Computed values

1. H transport along the coincidence interface of Ir(111) with β-Si3N4(0001), 25:3 lattice match, 30° rotation, strains of 3.2% and 3.2% in Si3N4: RPBE (remark: the same calculation in r2SCAN missed its lab check; an idealized interface; some host atoms leave their sites in the lowest form) segregation energy referenced to the solute's lowest-energy site in bulk Ir (negative values favor segregation) -1.89 eV
2. diffusive transport of aluminum along the Ir(111)/TiN(111) coincidence interface (TiN terminated by Ti), 16:13 lattice match, 13.9° rotation, strains of 0.8% and 0.8% in TiN: RPBE (remark: the same calculation in r2SCAN missed its lab check; an idealized interface; metastable, as the host can rebuild around the defect) segregation energy referenced to the solute's lowest-energy site in bulk Ir (negative values favor segregation) -0.05 eV
3. interstitial C at the asymmetric 35.4° grain boundary (1 -4 1)/(-11 -4 5) (Σ27) in fcc Ir, site ranked 3 of 148 from the most stable by a learned potential, 1.06 solute atoms per nm²: PBEsol (remark: not checked against measurements; the solute changed the boundary's structure) segregation energy E_seg, referenced to the lowest-energy site in bulk Ir (negative means segregation is favorable) -2.20 eV
4. diffusion of S along the Ir(111)–TaN(0001) coincidence boundary, with N-terminated WC-type TaN, 16:13 lattice match, 13.9° rotation, strains of 2.7% and 2.7% in TaN: RPBE (remark: the same calculation in r2SCAN missed its lab check; an idealized interface) segregation energy referenced to the solute's lowest-energy site in bulk Ir (negative values favor segregation) -2.28 eV